First-principles data

At the MACE-MPA-0 (machine-learned potential) level, intermetallic HgRhNiIn (F-43m) (using the MgRhNiIn cell parameters) (remark: without LO-TO splitting) shows a highest optical phonon frequency at Γ of 185 cm-1. According to optB88-vdW, ordered SnS1.5Se0.5 (Imm2) (remark: doubtful: it includes the strain energy of another functional's geometry) has a formation enthalpy of -0.47 eV atom⁻¹. According to HSE06, CaRuO4 (I41/a) (+1% biaxial strain in the (001) plane, other dimensions held) has a lowest zone-center optical phonon frequency (negative if imaginary) of 95.38 cm-1. According to PET-MAD-S 1.6 (machine-learned potential), trimagnesium dinitride (P63/mmc) ((0001) biaxial strain, ε∥ = +3%, ε⊥ = 0) has an E_strained − E_unstrained of 20.07 meV atom⁻¹ and a ⟨σ∥⟩ (tension positive) of 7.936 GPa. At the r²SCAN level, K1 Li1 Se4 Ta1 Tl1 (I222) shows a formation enthalpy of -1.07 eV atom⁻¹. At the GGA-PBEsol level, the potassium sodium zinc hydride KNa2ZnH5 (Immm) ((001) in-plane biaxial strain of -1.5%) shows a total (electronic + ionic) dielectric constant of 14.0. At the r²SCAN level, LuInNb2O8 (Cm) shows an effective mass of electrons of 1.47 mₑ. According to r²SCAN, intermetallic CaAg2Ga3 (P6/mmm) has a near-Fermi-level density of states (DOS, window half-width ≈ 0.2 eV) of 0.253 states/eV per atom. According to HSE06, Mg3Zn4Se7 (R3m) has a formation enthalpy of -1.10 eV atom⁻¹. According to PET-OMAD-S+D3(BJ) (machine-learned potential), Al1 Ga1 Hg1 Se1 Te3 (P1) has a volume per atom of 28.4 Å^3/atom. At the GGA-PBEsol level, Cd3 Hg1 S2 Se2 (Pmm2) shows a lowest zone-center optical phonon frequency (negative if imaginary) of 25.91 cm-1. At the GGA-PBEsol level, the zinc silver vanadium oxide ZnAgVO4 (I-4) shows a Voigt–Reuss–Hill shear modulus of 14.98 GPa, a polycrystalline Young's modulus (Hill) of 40.93 GPa, an elastic modulus C11 of 79.14 GPa, an elastic modulus C12 of 56.10 GPa and an elastic modulus C13 of 38.58 GPa. At the optB88-vdW level, the lutetium yttrium oxide Lu3YO (Pm-3m) (0.5 GPa) (remark: without LO-TO splitting) shows a highest optical phonon frequency at Γ of 238 cm-1. At the HSE06+D3(BJ) level, S1 Se5 Te2 W4 (P1) shows a calculated energy band gap of 1.15 eV. According to DSH, Cs2LiRhF6 (P-3m1) has a calculated minimum direct band gap of 8.965 eV. According to PET-OMat-S (machine-learned potential), LiScTe2 (P3m1) has a formation enthalpy of -1.17 eV atom⁻¹.